SrRh2B2 in I4/mmm was studied in r²SCAN, from the Fermi surface, where its mean intraband plasma frequency equals 2.34 eV.

Within r²SCAN+rVV10, from the Fermi surface, KPb4S5 in C2/m, no. 12 is found to have a mean intraband plasma frequency of 1.90 eV.

Y6As5 in C2/m was studied in r²SCAN, from the Fermi surface, where its mean intraband plasma frequency equals 2.42 eV.

Within r²SCAN+rVV10, from the Fermi surface, NiV2Se4 in C2/m, no. 12 is found to have a mean intraband plasma frequency of 0.34 eV.

Within r²SCAN, from the Fermi surface, Hf2GeAs3 in P-4m2, no. 115 is found to have a mean intraband plasma frequency of 4.02 eV.

Within r²SCAN, from the Fermi surface, RuBe4 in I4/m, no. 87 is found to have a mean intraband plasma frequency of 2.77 eV.

Laves phase Ti2Ni3Si was studied in r²SCAN, from the Fermi surface, where its mean intraband plasma frequency equals 3.25 eV.

Within r²SCAN, from the Fermi surface, MnP-type PdSi in Pnma is found to have a mean intraband plasma frequency of 5.43 eV.

Within r²SCAN, from the Fermi surface, MoTe2 in P21/m is found to have a mean intraband plasma frequency of 1.36 eV.

Within r²SCAN+rVV10, from the Fermi surface, Bi3Se2S2 in C2/m, no. 12 is found to have a mean intraband plasma frequency of 3.02 eV.

Nb4AlC2 in P63/mmc, no. 194 was studied in r²SCAN, from the Fermi surface, where its mean intraband plasma frequency equals 3.55 eV.

LiTi4N4 in I4/m, no. 87 was studied in r²SCAN, from the Fermi surface, where its mean intraband plasma frequency equals 4.45 eV.